Calculations on trigonal Co2PCl (space group P3m1) with DFT-PBEsol yield a density of 5.450 g/cm³, a mean distance to the nearest neighbour of 2.178 Å, a lattice constant a of 3.006 Å, a lattice constant c of 7.173 Å and a mean distance from the Co site to its 4 nearest neighbours of 2.215 Å.